With scalar-relativistic r2SCAN, we obtain for a neutral Cs atom interacting with a neutral Pb atom in vacuum (energies in the center-of-mass system, classical scattering by the repulsive branch of the lowest state identified) (remark: not checked against measurements) a momentum-transfer cross section (at 100 eV) of 6.54 Å², a momentum-transfer cross section (at 300 eV) of 4.15 Å², a momentum-transfer cross section (at 1000 eV) of 2.39 Å² and a momentum-transfer cross section (at 3000 eV) of 1.33 Å².
Calculations on an isolated pair of neutral Si and I atoms (lowest electronic state found, classical scattering by the repulsive part of the potential, by centre-of-mass energy) with scalar-relativistic LDA (remark: not checked against measurements) yield a momentum-transfer cross section (at 100 eV) of 4.32 Å², a momentum-transfer cross section (at 300 eV) of 2.50 Å², a momentum-transfer cross section (at 1000 eV) of 1.27 Å² and a momentum-transfer cross section (at 3000 eV) of 0.600 Å².
With scalar-relativistic Hartree-Fock, we obtain for a neutral Pd atom interacting with a neutral Au atom in vacuum (energies in the center-of-mass system, classical scattering by the repulsive branch of the lowest state identified) (remark: not checked against measurements) a momentum-transfer cross section (at 100 eV) of 5.53 Å², a momentum-transfer cross section (at 300 eV) of 3.57 Å², a momentum-transfer cross section (at 1000 eV) of 2.08 Å² and a momentum-transfer cross section (at 3000 eV) of 1.18 Å².
Calculations on an isolated pair of neutral He and Se atoms (lowest electronic state found, classical scattering by the repulsive part of the potential, by centre-of-mass energy) with scalar-relativistic Hartree-Fock (remark: not checked against measurements) yield a momentum-transfer cross section (at 100 eV) of 1.38 Å², a momentum-transfer cross section (at 300 eV) of 0.682 Å², a momentum-transfer cross section (at 1000 eV) of 0.253 Å² and a momentum-transfer cross section (at 3000 eV) of 0.0912 Å².
Calculations on a neutral V atom interacting with a neutral Hg atom in vacuum (energies in the center-of-mass system, classical scattering by the repulsive branch of the lowest state identified) with scalar-relativistic ωB97M-V (remark: not checked against measurements) yield a momentum-transfer cross section (at 100 eV) of 4.63 Å², a momentum-transfer cross section (at 300 eV) of 2.87 Å², a momentum-transfer cross section (at 1000 eV) of 1.60 Å² and a momentum-transfer cross section (at 3000 eV) of 0.866 Å².
With scalar-relativistic r2SCAN, we obtain for a neutral Ba atom interacting with a neutral Re atom in vacuum (energies in the center-of-mass system, classical scattering by the repulsive branch of the lowest state identified) (remark: not checked against measurements) a momentum-transfer cross section (at 100 eV) of 5.65 Å², a momentum-transfer cross section (at 300 eV) of 3.76 Å², a momentum-transfer cross section (at 1000 eV) of 2.20 Å² and a momentum-transfer cross section (at 3000 eV) of 1.24 Å².
With scalar-relativistic Hartree-Fock, we obtain for a neutral Ge atom interacting with a neutral Ba atom in vacuum (energies in the center-of-mass system, classical scattering by the repulsive branch of the lowest state identified) (remark: not checked against measurements) a momentum-transfer cross section (at 100 eV) of 5.22 Å², a momentum-transfer cross section (at 300 eV) of 3.16 Å², a momentum-transfer cross section (at 1000 eV) of 1.73 Å² and a momentum-transfer cross section (at 3000 eV) of 0.904 Å².
Calculations on a neutral Nb atom interacting with a neutral Sb atom in vacuum (energies in the center-of-mass system, classical scattering by the repulsive branch of the lowest state identified) with scalar-relativistic r2SCAN (remark: not checked against measurements) yield a momentum-transfer cross section (at 100 eV) of 5.48 Å², a momentum-transfer cross section (at 300 eV) of 3.41 Å², a momentum-transfer cross section (at 1000 eV) of 1.88 Å² and a momentum-transfer cross section (at 3000 eV) of 1.02 Å².
With scalar-relativistic PBE0, we obtain for an isolated system of two neutral fluorine atoms (energies in the center-of-mass system, classical scattering by the repulsive branch of the lowest state identified) (remark: not checked against measurements) a momentum-transfer cross section (at 100 eV) of 1.41 Å², a momentum-transfer cross section (at 300 eV) of 0.802 Å², a momentum-transfer cross section (at 1000 eV) of 0.353 Å² and a momentum-transfer cross section (at 3000 eV) of 0.128 Å².
Calculations on a neutral Y atom interacting with a neutral Lu atom in vacuum (energies in the center-of-mass system, classical scattering by the repulsive branch of the lowest state identified) with scalar-relativistic r2SCAN (remark: not checked against measurements) yield a momentum-transfer cross section (at 100 eV) of 4.96 Å², a momentum-transfer cross section (at 300 eV) of 3.19 Å², a momentum-transfer cross section (at 1000 eV) of 1.81 Å² and a momentum-transfer cross section (at 3000 eV) of 1.01 Å².
With scalar-relativistic CCSD(T), we obtain for a neutral Si atom interacting with a neutral Hg atom in vacuum (energies in the center-of-mass system, classical scattering by the repulsive branch of the lowest state identified) (remark: not checked against measurements) a momentum-transfer cross section (at 100 eV) of 4.13 Å², a momentum-transfer cross section (at 300 eV) of 2.58 Å² and a momentum-transfer cross section (at 1000 eV) of 1.35 Å².
With scalar-relativistic CCSD(T), we obtain for a neutral Si atom interacting with a neutral Ir atom in vacuum (energies in the center-of-mass system, classical scattering by the repulsive branch of the lowest state identified) (remark: not checked against measurements) a momentum-transfer cross section (at 100 eV) of 3.88 Å², a momentum-transfer cross section (at 300 eV) of 2.46 Å² and a momentum-transfer cross section (at 1000 eV) of 1.29 Å².
Calculations on a neutral He atom interacting with a neutral In atom in vacuum (energies in the center-of-mass system, classical scattering by the repulsive branch of the lowest state identified) with scalar-relativistic PBE0 (remark: not checked against measurements) yield a momentum-transfer cross section (at 100 eV) of 1.74 Å², a momentum-transfer cross section (at 300 eV) of 0.853 Å², a momentum-transfer cross section (at 1000 eV) of 0.352 Å² and a momentum-transfer cross section (at 3000 eV) of 0.129 Å².
With scalar-relativistic r2SCAN, we obtain for an isolated pair of neutral Ru atoms (lowest electronic state found, classical scattering by the repulsive part of the potential, by centre-of-mass energy) (remark: not checked against measurements) a momentum-transfer cross section (at 100 eV) of 4.41 Å², a momentum-transfer cross section (at 300 eV) of 2.99 Å², a momentum-transfer cross section (at 1000 eV) of 1.78 Å² and a momentum-transfer cross section (at 3000 eV) of 0.968 Å².
With scalar-relativistic LDA, we obtain for an isolated pair of neutral Ni and Sr atoms (lowest electronic state found, classical scattering by the repulsive part of the potential, by centre-of-mass energy) (remark: not checked against measurements) a momentum-transfer cross section (at 100 eV) of 3.64 Å², a momentum-transfer cross section (at 300 eV) of 2.35 Å², a momentum-transfer cross section (at 1000 eV) of 1.35 Å² and a momentum-transfer cross section (at 3000 eV) of 0.701 Å².
Calculations on a neutral Rb atom interacting with a neutral Pt atom in vacuum (energies in the center-of-mass system, classical scattering by the repulsive branch of the lowest state identified) with scalar-relativistic MP2 (remark: not checked against measurements) yield a momentum-transfer cross section (at 100 eV) of 4.98 Å², a momentum-transfer cross section (at 300 eV) of 3.30 Å², a momentum-transfer cross section (at 1000 eV) of 1.91 Å² and a momentum-transfer cross section (at 3000 eV) of 1.05 Å².
With scalar-relativistic CCSD(T), we obtain for a neutral Rb atom interacting with a neutral Au atom in vacuum (energies in the center-of-mass system, classical scattering by the repulsive branch of the lowest state identified) (remark: not checked against measurements) a momentum-transfer cross section (at 100 eV) of 5.18 Å², a momentum-transfer cross section (at 300 eV) of 3.37 Å², a momentum-transfer cross section (at 1000 eV) of 1.94 Å² and a momentum-transfer cross section (at 3000 eV) of 1.06 Å².
Calculations on a neutral Cd atom interacting with a neutral Sn atom in vacuum (energies in the center-of-mass system, classical scattering by the repulsive branch of the lowest state identified) with scalar-relativistic LDA (remark: not checked against measurements) yield a momentum-transfer cross section (at 100 eV) of 5.39 Å², a momentum-transfer cross section (at 300 eV) of 3.54 Å², a momentum-transfer cross section (at 1000 eV) of 1.98 Å² and a momentum-transfer cross section (at 3000 eV) of 1.08 Å².
With scalar-relativistic CCSD(T), we obtain for a neutral Li atom interacting with a neutral Ru atom in vacuum (energies in the center-of-mass system, classical scattering by the repulsive branch of the lowest state identified) (remark: not checked against measurements) a momentum-transfer cross section (at 100 eV) of 1.89 Å², a momentum-transfer cross section (at 300 eV) of 1.01 Å², a momentum-transfer cross section (at 1000 eV) of 0.444 Å² and a momentum-transfer cross section (at 3000 eV) of 0.173 Å².
Calculations on a neutral Ni atom interacting with a neutral Lu atom in vacuum (energies in the center-of-mass system, classical scattering by the repulsive branch of the lowest state identified) with scalar-relativistic CCSD(T) (remark: not checked against measurements; less sure, as one determinant describes the pair poorly) yield a momentum-transfer cross section (at 100 eV) of 3.91 Å² and a momentum-transfer cross section (at 300 eV) of 2.58 Å².
With scalar-relativistic MP2, we obtain for a neutral Zr atom interacting with a neutral Hg atom in vacuum (energies in the center-of-mass system, classical scattering by the repulsive branch of the lowest state identified) (remark: not checked against measurements) a momentum-transfer cross section (at 100 eV) of 5.42 Å².
With scalar-relativistic MP2, we obtain for a neutral Kr atom interacting with a neutral W atom in vacuum (energies in the center-of-mass system, classical scattering by the repulsive branch of the lowest state identified) (remark: not checked against measurements) a momentum-transfer cross section (at 100 eV) of 5.06 Å², a momentum-transfer cross section (at 300 eV) of 3.21 Å² and a momentum-transfer cross section (at 1000 eV) of 1.80 Å².
With scalar-relativistic CCSD(T), we obtain for a neutral H atom interacting with a neutral W atom in vacuum (energies in the center-of-mass system, classical scattering by the repulsive branch of the lowest state identified) (remark: not checked against measurements; less sure, as one determinant describes the pair poorly) a momentum-transfer cross section (at 300 eV) of 0.579 Å², a momentum-transfer cross section (at 1000 eV) of 0.225 Å² and a momentum-transfer cross section (at 3000 eV) of 0.0833 Å².
With scalar-relativistic PBE0, we obtain for an isolated pair of neutral Li and Sr atoms (lowest electronic state found, classical scattering by the repulsive part of the potential, by centre-of-mass energy) (remark: not checked against measurements) a momentum-transfer cross section (at 100 eV) of 2.15 Å², a momentum-transfer cross section (at 300 eV) of 1.04 Å², a momentum-transfer cross section (at 1000 eV) of 0.420 Å² and a momentum-transfer cross section (at 3000 eV) of 0.152 Å².